First-principles data

PBEsol on HSE06 geometries run on amorphous InGaZnO₄ with an amorphous HfO₂ overlayer, O vacancy (charge 0; 2.4 Å into the amorphous InGaZnO4 from the interface; nearest its centre are In at 1.8 Å, In at 2.4 Å and O at 2.5 Å) in a stack (remark: atoms' shifts narrowly missed their lab check; one small model of the interface; includes a wider rearrangement of the stack; atoms move off their sites) finished: initial-state In 3d binding energy shift due to the defect, for a single atom 1.8 Å from the defect centre = -0.02 eV, initial-state In 3d binding energy shift due to the defect, for a single atom 2.4 Å from the defect centre = 0.19 eV, initial-state O 1s binding energy shift due to the defect, for a single atom 2.5 Å from the defect centre = 0.42 eV, initial-state O 1s binding energy shift due to the defect, for a single atom 2.8 Å from the defect centre = 0.04 eV, initial-state O 1s binding energy shift due to the defect, for a single atom 2.9 Å from the defect centre = -0.13 eV, initial-state O 1s binding energy shift due to the defect, for a single atom 3.0 Å from the defect centre = 0.12 eV